third transition state in the aqueous cleavage of the Si-Si bond of SiH(OH)2-SiH3 (a cluster model of silicon) by HF with H3O⁺, 3 further explicit waters, etchant at 1 mol/L, its parts already together, associative path; at this point: 3 H transfers / B3LYP-D4/C-PCM / Si-Si distance (bond to the leaving group) 4.159 Å / magnitude of the imaginary frequency 477 cm-1
intermediate in the aqueous oxidation of the Si-Si bond of Si(OH)3-SiH2CH3 (a cluster model of carbon-doped silicon) by H2O2, 3 further explicit waters, etchant at 1 mol/L, multistep oxidation; at this point: adduct / B3LYP-D4/C-PCM / Si-Si distance (bond to the leaving group) 2.347 Å
intermediate in the aqueous cleavage of the Si-Si bond of SiF3-Si(OH)3 (a cluster model of silicon) by water, 3 further explicit waters, in pure water, associative path; at this point: adduct / B3LYP-D4/C-PCM / Si-Si distance (bond to the leaving group) 2.345 Å / Si-O distance (new bond) 1.695 Å / angle between the new bond and the bond to the leaving group 120 degrees
INT1 for the aqueous F⁻ cleavage of Si-Si in Si(SiH3)(OH)2-SiH3 (cluster model of silicon), 4 further explicit waters, etchant at 1 mol/L, associative path; at this point: adduct / B3LYP-D4/C-PCM / Si-Si distance (bond to the leaving group) 2.356 Å / Si-F distance (new bond) 1.893 Å / angle between the new bond and the bond to the leaving group 84 degrees
fourth transition state in the aqueous cleavage of the Si-Si bond of SiHF-Si on an edge of a ten-atom cage cut from silicon and capped with H, as on a (100) face (a cluster model of silicon) by NH2O⁻, 3 further explicit waters, etchant at 1 mol/L, associative path; at this point: H transfer / B3LYP-D4/C-PCM / Si-Si distance (bond to the leaving group) 4.428 Å / magnitude of the imaginary frequency 1073 cm-1
second intermediate in the aqueous oxidation of the Si-Si bond of SiH2(NH2)-SiH3 (a cluster model of silicon-rich nitride) by H2O2, 3 further explicit waters, etchant at 1 mol/L, multistep oxidation; at this point: adduct / B3LYP-D4/C-PCM / Si-Si distance (bond to the leaving group) 2.355 Å / Si-O distance (new bond) 1.796 Å / angle between the new bond and the bond to the leaving group 98 degrees
third transition state in the aqueous cleavage of the Si-Si bond of SiH(OH)-Si on an edge of a ten-atom cage cut from silicon and capped with H, as on a (100) face (a cluster model of silicon) by F⁻ with NH4⁺, 3 further explicit waters, etchant at 1 mol/L, its parts already together, associative path; at this point: H transfer / B3LYP-D4/C-PCM / Si-Si distance (bond to the leaving group) 4.155 Å / magnitude of the imaginary frequency 960 cm-1
the first intermediate in the aqueous oxidation of the Si-Si bond of SiF3-SiH3 (a cluster model of silicon) by H2O2 with NH3, 3 further explicit waters, etchant at 1 mol/L, its parts already together, multistep oxidation; at this point: adduct / B3LYP-D4/C-PCM / Si-Si distance (bond to the leaving group) 2.342 Å / Si-O distance (new bond) 1.931 Å / angle between the new bond and the bond to the leaving group 88 degrees
third transition state in the aqueous oxidation of the Si-Si bond of SiH3-SiH3 (a cluster model of silicon) by HO2⁻, no further explicit waters, etchant at 1 mol/L, multistep oxidation; at this point: Si-O forms, Si-Si breaks and O-O breaks / B3LYP-D4/C-PCM / Si-Si distance (bond to the leaving group) 2.496 Å / magnitude of the imaginary frequency 383 cm-1